When InAs (F-43m) at a substitutional Zn doping level of 5.6×10²⁰ cm⁻³ (In-site dopant fraction x = 3.12%) (periodically repeated neutral impurity, at the pure host's r2SCAN+rVV10 lattice constants, SOC not included) is calculated with r²SCAN (remark: the same calculation in HSE06 missed its lab check), the ΔE<sub>BM</sub> (pristine host, rigid-band model, equal hole density) is 0.396 eV, the optical effective mass of the undoped host at the same hole concentration in the rigid-band approximation is 0.473 mₑ and the unscreened ħω_p (undoped host, rigid bands, same hole concentration) is 1.27 eV.
When GaAs (F-43m) with C on 6.25% of the As sites (1.4×10²¹ cm⁻³) (periodic array of neutral dopants, at the undoped r2SCAN lattice, no spin-orbit coupling) is calculated with r²SCAN (remark: the same calculation in HSE06 missed its lab check), the ΔE<sub>BM</sub> (pristine host, rigid-band model, equal hole density) is 0.641 eV, the optical effective mass of the undoped host at the same hole concentration in the rigid-band approximation is 0.435 mₑ and the unscreened ħω_p (undoped host, rigid bands, same hole concentration) is 2.09 eV.
When Sn-substituted GaAs (F-43m, Ga-site dopant fraction 6.25%, dopant concentration 1.4×10²¹ cm⁻³) (periodic neutral impurities, r2SCAN lattice of the undoped host, spin-orbit coupling neglected) is calculated with r²SCAN (remark: the same calculation in HSE06 missed its lab check; the sampled k-points may miss some valleys), the optical bandgap increase of the undoped host with as many excess electrons in a homogeneous neutralizing background is 0.943 eV, the optical mass of the pristine host at the same free-electron density with compensating jellium is 0.233 mₑ and the unscreened Drude plasma energy with the dopants replaced by jellium at the same free-electron density is 2.85 eV.
When SnO2 (P42/mnm) with Br on 2.08% of the O sites (1.1×10²¹ cm⁻³) (periodic array of neutral dopants, at the undoped r2SCAN lattice, site symmetry m, no spin-orbit coupling) is calculated with LAK on r2SCAN geometries (remark: the same calculation in HSE06 missed its lab check; another form is close in energy, and other methods may prefer it), the absorption-edge blueshift of the pristine host in the rigid-band approximation (RBA) at equivalent electron doping is 1.445 eV, the rigid-band conductivity effective mass of the pure host at the same free-electron density is 0.408 mₑ and the unscreened plasma frequency ħω_p (rigid-band model of the undoped host, same electron density) is 1.97 eV.
When InP (F-43m) at a substitutional S doping level of 7.3×10²⁰ cm⁻³ (P-site dopant fraction x = 3.7%) (periodically repeated neutral impurity, at the pure host's r2SCAN+rVV10 lattice constants, SOC not included) is calculated with r²SCAN (remark: the same calculation in HSE06 missed its lab check), the absorption-edge blueshift of the pristine host in the rigid-band approximation (RBA) at equivalent electron doping is 1.036 eV, the rigid-band conductivity effective mass of the pure host at the same free-electron density is 0.276 mₑ and the unscreened plasma frequency ħω_p (rigid-band model of the undoped host, same electron density) is 1.90 eV.
When InP (F-43m) at a substitutional Be doping level of 3.1×10²⁰ cm⁻³ (In-site dopant fraction x = 1.56%) (periodically repeated neutral impurity, at the pure host's r2SCAN+rVV10 lattice constants, SOC not included) is calculated with TASK on r2SCAN geometries (remark: the same calculation in HSE06 missed its lab check), the ΔE<sub>BM</sub> (pristine host, rigid-band model, equal hole density) is 0.213 eV, the optical effective mass of the undoped host at the same hole concentration in the rigid-band approximation is 0.487 mₑ and the unscreened ħω_p (undoped host, rigid bands, same hole concentration) is 0.932 eV.
We ran TASK on r2SCAN geometries on Nb-doped SnO<sub>2</sub> (P42/mnm, 3.12% of Sn sites substituted, 8.6×10²⁰ cm⁻³) (periodic neutral impurities, r2SCAN lattice of the undoped host, spin-orbit coupling neglected) (remark: the same calculation in HSE06 missed its lab check; dopant states pin the Fermi level, so the carrier count is an estimate) and found that its absorption-edge blueshift of the pristine host in the rigid-band approximation (RBA) at equivalent electron doping is 0.565 eV, its rigid-band conductivity effective mass of the pure host at the same free-electron density is 0.313 mₑ and its unscreened plasma frequency ħω_p (rigid-band model of the undoped host, same electron density) is 1.01 eV.
When Se-substituted InAs (F-43m, As-site dopant fraction 6.25%, dopant concentration 1.1×10²¹ cm⁻³) (periodically repeated neutral impurity, at the pure host's r2SCAN+rVV10 lattice constants, SOC not included) is calculated with HSE06 on r2SCAN geometries (remark: this method missed its lab check; the sampled k-points may miss some valleys), the optical bandgap increase of the undoped host with as many excess electrons in a homogeneous neutralizing background is 1.578 eV, the optical mass of the pristine host at the same free-electron density with compensating jellium is 0.248 mₑ and the unscreened Drude plasma energy with the dopants replaced by jellium at the same free-electron density is 2.49 eV.
We ran HSE06 on r2SCAN geometries on ZnO (P63mc) at a doping level of 2.6×10²¹ cm⁻³ (6.25% substitution of Zn by Ga) (periodic neutral impurities, r2SCAN lattice of the undoped host, spin-orbit coupling neglected) (remark: this method missed its lab check) and found that its absorption-edge blueshift of the pristine host in the rigid-band approximation (RBA) at equivalent electron doping is 1.999 eV, its rigid-band conductivity effective mass of the pure host at the same free-electron density is 0.550 mₑ and its unscreened plasma frequency ħω_p (rigid-band model of the undoped host, same electron density) is 2.57 eV.
We ran TASK on r2SCAN geometries on bulk Ge (Fd-3m) containing In_Ge defects at a site fraction of 1.56% (6.8×10²⁰ cm⁻³) (regularly spaced neutral dopants, constrained to the pristine r2SCAN cell, no SO coupling, CBM assigned to the L point) (remark: the same calculation in HSE06 missed its lab check) and found that its blue shift of the absorption edge is 0.576 eV, its hole optical mass is 0.270 mₑ and its unscreened plasma energy ħω_p is 1.87 eV.
When Nb-doped SnO<sub>2</sub> (P42/mnm, 2.08% of Sn sites substituted, 5.7×10²⁰ cm⁻³) (periodic neutral impurities, r2SCAN lattice of the undoped host, spin-orbit coupling neglected) is calculated with TASK on r2SCAN geometries (remark: the same calculation in HSE06 missed its lab check; dopant states pin the Fermi level, so the carrier count is an estimate), the absorption-edge blueshift of the pristine host in the rigid-band approximation (RBA) at equivalent electron doping is 0.779 eV, the rigid-band conductivity effective mass of the pure host at the same free-electron density is 0.337 mₑ and the unscreened plasma frequency ħω_p (rigid-band model of the undoped host, same electron density) is 1.28 eV.
We ran TASK on r2SCAN geometries on InP (F-43m) at a substitutional Te doping level of 7.3×10²⁰ cm⁻³ (P-site dopant fraction x = 3.7%) (periodically repeated neutral impurity, at the pure host's r2SCAN+rVV10 lattice constants, SOC not included) (remark: the same calculation in HSE06 missed its lab check) and found that its absorption-edge blueshift of the pristine host in the rigid-band approximation (RBA) at equivalent electron doping is 0.842 eV, its rigid-band conductivity effective mass of the pure host at the same free-electron density is 0.289 mₑ and its unscreened plasma frequency ħω_p (rigid-band model of the undoped host, same electron density) is 1.86 eV.
We ran LAK on r2SCAN geometries on Sn-doped In<sub>2</sub>O<sub>3</sub> (Ia-3, 9.5×10²⁰ cm⁻³, 3.12% of In sites substituted) (periodic neutral impurity centers of point group -3, first coordination shell of 6 O, pristine r2SCAN lattice vectors, non-SOC calculation) (remark: the same calculation in HSE06 missed its lab check; another form is close in energy, and other methods may prefer it) and found that its absorption-edge blueshift of the pristine host in the rigid-band approximation (RBA) at equivalent electron doping is 1.184 eV, its rigid-band conductivity effective mass of the pure host at the same free-electron density is 0.392 mₑ and its unscreened plasma frequency ħω_p (rigid-band model of the undoped host, same electron density) is 1.83 eV.
We ran LAK on r2SCAN geometries on InAs (F-43m) with Te on 3.12% of the As sites (5.6×10²⁰ cm⁻³) (periodic array of neutral dopants, at the undoped r2SCAN+rVV10 lattice, no spin-orbit coupling) (remark: the same calculation in HSE06 missed its lab check; the sampled k-points may miss some valleys) and found that its optical bandgap increase of the undoped host with as many excess electrons in a homogeneous neutralizing background is 1.282 eV, its optical mass of the pristine host at the same free-electron density with compensating jellium is 0.251 mₑ and its unscreened Drude plasma energy with the dopants replaced by jellium at the same free-electron density is 1.75 eV.
When β-Ga2O3 (C2/m) with Cl on 2.78% of the O sites (1.6×10²¹ cm⁻³) (periodic array of neutral dopants, site beside 3 Ga (1 of them tetrahedral), at the undoped r2SCAN lattice, site symmetry m, no spin-orbit coupling) is calculated with TASK on r2SCAN geometries (remark: the same calculation in HSE06 missed its lab check), the absorption-edge blueshift of the pristine host in the rigid-band approximation (RBA) at equivalent electron doping is 1.293 eV, the rigid-band conductivity effective mass of the pure host at the same free-electron density is 0.492 mₑ and the unscreened plasma frequency ħω_p (rigid-band model of the undoped host, same electron density) is 2.11 eV.
We ran r²SCAN on GaAs (F-43m) with Ge on 3.7% of the As sites (8.1×10²⁰ cm⁻³) (periodic array of neutral dopants, at the undoped r2SCAN lattice, no spin-orbit coupling) (remark: the same calculation in HSE06 missed its lab check) and found that its ΔE<sub>BM</sub> (pristine host, rigid-band model, equal hole density) is 0.471 eV, its optical effective mass of the undoped host at the same hole concentration in the rigid-band approximation is 0.413 mₑ and its unscreened ħω_p (undoped host, rigid bands, same hole concentration) is 1.65 eV.
When InGaZnO<sub>4</sub>:Nb (R3m) at a doping concentration of 7.7×10²⁰ cm⁻³ (6.25% of Zn replaced) (crystalline, Ga and Zn in distinct layers, ordered neutral dopants, lattice constants fixed at pristine r2SCAN values, SOC neglected) is calculated with TASK on r2SCAN geometries (remark: the same calculation in HSE06 missed its lab check; dopant states pin the Fermi level, so the carrier count is an estimate), the absorption-edge blueshift of the pristine host in the rigid-band approximation (RBA) at equivalent electron doping is 1.039 eV, the rigid-band conductivity effective mass of the pure host at the same free-electron density is 0.421 mₑ and the unscreened plasma frequency ħω_p (rigid-band model of the undoped host, same electron density) is 1.76 eV.
When GaAs (F-43m) at a substitutional Zn doping level of 3.4×10²⁰ cm⁻³ (Ga-site dopant fraction x = 1.56%) (periodic neutral impurities, r2SCAN lattice of the undoped host, spin-orbit coupling neglected) is calculated with TASK on r2SCAN geometries (remark: the same calculation in HSE06 missed its lab check), the ΔE<sub>BM</sub> (pristine host, rigid-band model, equal hole density) is 0.284 eV, the optical effective mass of the undoped host at the same hole concentration in the rigid-band approximation is 0.385 mₑ and the unscreened ħω_p (undoped host, rigid bands, same hole concentration) is 1.11 eV.
When GaN (P63mc) at a doping level of 2.7×10²¹ cm⁻³ (6.25% substitution of Ga by Be) (periodic neutral impurities, r2SCAN lattice of the undoped host, spin-orbit coupling neglected) is calculated with LAK on r2SCAN geometries (remark: the same calculation in HSE06 missed its lab check), the ΔE<sub>BM</sub> (pristine host, rigid-band model, equal hole density) is 0.480 eV, the optical effective mass of the undoped host at the same hole concentration in the rigid-band approximation is 1.45 mₑ and the unscreened ħω_p (undoped host, rigid bands, same hole concentration) is 1.61 eV.
We ran TASK on r2SCAN geometries on β-Ga2O3 (C2/m) with Ge on 1.67% of the Ga sites (6.3×10²⁰ cm⁻³) (periodic array of neutral dopants, site beside 4 O, at the undoped r2SCAN lattice, site symmetry m, no spin-orbit coupling) (remark: the same calculation in HSE06 missed its lab check; another form is close in energy, and other methods may prefer it) and found that its absorption-edge blueshift of the pristine host in the rigid-band approximation (RBA) at equivalent electron doping is 0.781 eV, its rigid-band conductivity effective mass of the pure host at the same free-electron density is 0.406 mₑ and its unscreened plasma frequency ħω_p (rigid-band model of the undoped host, same electron density) is 1.47 eV.
We ran TASK on r2SCAN geometries on InAs (F-43m) with Be on 6.25% of the In sites (1.1×10²¹ cm⁻³) (periodic array of neutral dopants, at the undoped r2SCAN+rVV10 lattice, no spin-orbit coupling) (remark: the same calculation in HSE06 missed its lab check) and found that its ΔE<sub>BM</sub> (pristine host, rigid-band model, equal hole density) is 0.574 eV, its optical effective mass of the undoped host at the same hole concentration in the rigid-band approximation is 0.484 mₑ and its unscreened ħω_p (undoped host, rigid bands, same hole concentration) is 1.78 eV.
When GaAs (F-43m) at a substitutional Cd doping level of 8.1×10²⁰ cm⁻³ (Ga-site dopant fraction x = 3.7%) (periodic neutral impurities, r2SCAN lattice of the undoped host, spin-orbit coupling neglected) is calculated with LAK on r2SCAN geometries (remark: the same calculation in HSE06 missed its lab check), the ΔE<sub>BM</sub> (pristine host, rigid-band model, equal hole density) is 0.454 eV, the optical effective mass of the undoped host at the same hole concentration in the rigid-band approximation is 0.431 mₑ and the unscreened ħω_p (undoped host, rigid bands, same hole concentration) is 1.61 eV.
We ran HSE06 on r2SCAN geometries on Tl-substituted Ge (Fd-3m, dopant site fraction 3.12%, dopant density 1.4×10²¹ cm⁻³) (periodically doped with neutral impurities, r2SCAN cell parameters from before doping, excluding SOC, CB edge read at the L point) (remark: this method missed its lab check) and found that its blue shift of the absorption edge is 0.672 eV, its hole optical mass is 0.312 mₑ and its unscreened plasma energy ħω_p is 2.46 eV.
When InGaZnO4 (R3m) with Hf on 25% of the In sites (3.1×10²¹ cm⁻³) (crystal with Ga and Zn in separate layers, periodic array of neutral dopants, at the undoped r2SCAN lattice, no spin-orbit coupling) is calculated with HSE06 on r2SCAN geometries (remark: this method missed its lab check), the absorption-edge blueshift of the pristine host in the rigid-band approximation (RBA) at equivalent electron doping is 2.012 eV, the rigid-band conductivity effective mass of the pure host at the same free-electron density is 0.637 mₑ and the unscreened plasma frequency ħω_p (rigid-band model of the undoped host, same electron density) is 2.58 eV.
When InAs (F-43m) at a substitutional Se doping level of 6.6×10²⁰ cm⁻³ (As-site dopant fraction x = 3.7%) (periodically repeated neutral impurity, at the pure host's r2SCAN+rVV10 lattice constants, SOC not included) is calculated with HSE06 on r2SCAN geometries (remark: this method missed its lab check; the sampled k-points may miss some valleys), the optical bandgap increase of the undoped host with as many excess electrons in a homogeneous neutralizing background is 1.487 eV, the optical mass of the pristine host at the same free-electron density with compensating jellium is 0.231 mₑ and the unscreened Drude plasma energy with the dopants replaced by jellium at the same free-electron density is 1.98 eV.
When GaN (P63mc) with Se on 1.39% of the N sites (6.1×10²⁰ cm⁻³) (periodic array of neutral dopants, at the undoped r2SCAN lattice, no spin-orbit coupling) is calculated with TASK on r2SCAN geometries (remark: the same calculation in HSE06 missed its lab check), the absorption-edge blueshift of the pristine host in the rigid-band approximation (RBA) at equivalent electron doping is 1.070 eV, the rigid-band conductivity effective mass of the pure host at the same free-electron density is 0.363 mₑ and the unscreened plasma frequency ħω_p (rigid-band model of the undoped host, same electron density) is 1.52 eV.
When germanium-doped R3m InGaZnO<sub>4</sub> with a dopant concentration of 3.1×10²¹ cm⁻³ (25% of the indium sites) (crystalline, Ga and Zn in distinct layers, ordered neutral dopants, lattice constants fixed at pristine r2SCAN values, SOC neglected) is calculated with TASK on r2SCAN geometries (remark: the same calculation in HSE06 missed its lab check), the absorption-edge blueshift of the pristine host in the rigid-band approximation (RBA) at equivalent electron doping is 1.906 eV, the rigid-band conductivity effective mass of the pure host at the same free-electron density is 0.655 mₑ and the unscreened plasma frequency ħω_p (rigid-band model of the undoped host, same electron density) is 2.54 eV.
We ran LAK on r2SCAN geometries on hafnium-doped R3m InGaZnO<sub>4</sub> with a dopant concentration of 3.1×10²¹ cm⁻³ (25% of the zinc sites) (crystalline, Ga and Zn in distinct layers, ordered neutral dopants, lattice constants fixed at pristine r2SCAN values, SOC neglected) (remark: the same calculation in HSE06 missed its lab check) and found that its absorption-edge blueshift of the pristine host in the rigid-band approximation (RBA) at equivalent electron doping is 2.670 eV, its rigid-band conductivity effective mass of the pure host at the same free-electron density is 0.780 mₑ and its unscreened plasma frequency ħω_p (rigid-band model of the undoped host, same electron density) is 3.29 eV.
When P42/mnm SnO<sub>2</sub> with [Ta_Sn] = 1.7×10²¹ cm⁻³ (6.25% of Sn sites) (periodic neutral impurities, r2SCAN lattice of the undoped host, spin-orbit coupling neglected) is calculated with LAK on r2SCAN geometries (remark: the same calculation in HSE06 missed its lab check; dopant states pin the Fermi level, so the carrier count is an estimate), the absorption-edge blueshift of the pristine host in the rigid-band approximation (RBA) at equivalent electron doping is 1.557 eV, the rigid-band conductivity effective mass of the pure host at the same free-electron density is 0.423 mₑ and the unscreened plasma frequency ħω_p (rigid-band model of the undoped host, same electron density) is 2.08 eV.
We ran TASK on r2SCAN geometries on GaAs (F-43m) at a substitutional Zn doping level of 6.9×10²⁰ cm⁻³ (Ga-site dopant fraction x = 3.12%) (periodic neutral impurities, r2SCAN lattice of the undoped host, spin-orbit coupling neglected) (remark: the same calculation in HSE06 missed its lab check) and found that its ΔE<sub>BM</sub> (pristine host, rigid-band model, equal hole density) is 0.421 eV, its optical effective mass of the undoped host at the same hole concentration in the rigid-band approximation is 0.400 mₑ and its unscreened ħω_p (undoped host, rigid bands, same hole concentration) is 1.54 eV.
When GaAs (F-43m) at a substitutional Be doping level of 8.1×10²⁰ cm⁻³ (Ga-site dopant fraction x = 3.7%) (periodic neutral impurities, r2SCAN lattice of the undoped host, spin-orbit coupling neglected) is calculated with TASK on r2SCAN geometries (remark: the same calculation in HSE06 missed its lab check), the ΔE<sub>BM</sub> (pristine host, rigid-band model, equal hole density) is 0.465 eV, the optical effective mass of the undoped host at the same hole concentration in the rigid-band approximation is 0.404 mₑ and the unscreened ħω_p (undoped host, rigid bands, same hole concentration) is 1.67 eV.
We ran r²SCAN on Ge (Fd-3m) with B on 3.12% of the Ge sites (1.4×10²¹ cm⁻³) (periodic array of neutral dopants, at the undoped r2SCAN lattice, no spin-orbit coupling, conduction band edge taken at L) (remark: the same calculation in HSE06 missed its lab check) and found that its ΔE<sub>BM</sub> (pristine host, rigid-band model, equal hole density) is 0.923 eV, its optical effective mass of the undoped host at the same hole concentration in the rigid-band approximation is 0.316 mₑ and its unscreened ħω_p (undoped host, rigid bands, same hole concentration) is 2.44 eV.